At the PBE level, ReTaAs3 (space group Cm, monoclinic) (under biaxial strain of +1% in the (100) plane) shows a density of states within about 0.2 eV of the Fermi level of 0.365 states/eV per atom.

According to PBEsol, Pd2GeSi (space group Pmc21, orthorhombic) has a density of states within about 0.2 eV of the Fermi level of 0.297 states/eV per atom.

At the r2SCAN level, TaSiC2 (space group P63mc, hexagonal) (at 5 GPa) shows a density of states within about 0.2 eV of the Fermi level of 0.309 states/eV per atom.

At the PBEsol level, TaNbN2 (space group P-6m2, hexagonal) shows a density of states within about 0.2 eV of the Fermi level of 0.076 states/eV per atom.

According to LAK, SrHg2SnO5 (space group P3m1, trigonal) (remark: doubtful) has a density of states within about 0.2 eV of the Fermi level of 0.033 states/eV per atom.

At the PBE level, WGeSi (space group Cmmm, orthorhombic) (under biaxial strain of +1.2% in the (001) plane) shows a density of states within about 0.2 eV of the Fermi level of 0.219 states/eV per atom, an energy relative to the unstrained cell of 6.073 meV/atom and a mean in-plane stress, positive in tension of 5.461 GPa.

According to revPBE, Na2Al2SiPb (space group P4mm, tetragonal) (remark: doubtful) has a density of states within about 0.2 eV of the Fermi level of 0.189 states/eV per atom.

According to PBE, rock-salt TiN (space group Fm-3m) (+4.5% shear strain between [001] and [110]) has a density of states within about 0.2 eV of the Fermi level of 0.426 states/eV per atom, a mean Fermi velocity of 6.916 10⁵ m/s, an energy relative to the unstrained cell of 9.938 meV/atom and a shear stress of 7.400 GPa.

According to PBE, Cu4CoNiSn2 (space group Amm2, orthorhombic) (+1.2% axial strain in the [001] direction) has a density of states within about 0.2 eV of the Fermi level of 0.575 states/eV per atom, an energy relative to the unstrained cell of 0.628 meV/atom and a uniaxial stress, positive in tension of 1.434 GPa.

At the PBEsol level, WC-type molybdenum mononitride (under biaxial strain of +1.5% in the (0001) plane) shows a density of states within about 0.2 eV of the Fermi level of 0.542 states/eV per atom, a mean Fermi velocity of 6.215 10⁵ m/s, an energy relative to the unstrained cell of 8.966 meV/atom and a mean in-plane stress, positive in tension of 9.554 GPa.

According to WC, rock-salt TaC (space group Fm-3m) (-2.4% biaxial strain in the (001) plane) has a density of states within about 0.2 eV of the Fermi level of 0.310 states/eV per atom and a mean Fermi velocity of 9.642 10⁵ m/s.

According to LDA, ZrMoMn2Ru4 (space group R-3m) (+1.5% biaxial strain in the (0001) plane, other dimensions held) has a density of states within about 0.2 eV of the Fermi level of 0.774 states/eV per atom, a spin polarisation near the Fermi level of 56.31 % and a largest spin moment on one atom of 3.262 μB.